First-principles data

| Compound | Case | Functional | Remark | Result |
|---|---|---|---|---|
| a C vacancy near the interface of nitrided SiO2 on the polar faces of 4H-SiC | 1.3 Å into the 4H-SiC from interface 1, the Si face, (0001), of 4H-SiC against nitrided SiO2, at a site bonded to 4 Si | HSE06 hybrid DFT | one site in one model; the defect moves or rebonds away from this site | net magnetic moment (spin only) in charge state +1 1 μ_B; shortest Si-Si distance across the vacancy in charge state +1 3.05 Å; peak single-atom spin from Hirshfeld population analysis, on Si, in the +1 charge state 0.33 μ_B |
| (CH3)2NNH2* → N(CH3)2* + NH2* elementary step on molybdenum (110) with 2.3 acac ligands per square nanometre | 1.75 nm² cell, acac: acetylacetonate | harmonic transition-state theory on rev-vdW-DF2 | this method missed its lab check on clean surfaces' barriers; the layer has a lower arrangement that the search missed; any barrier to entering the layer is left out; may be too fast, as any rise to the separated fragments isn't counted | base-10 logarithm of the reaction probability per incident gas molecule at 300 °C, if not blocked by the layer 0.0 |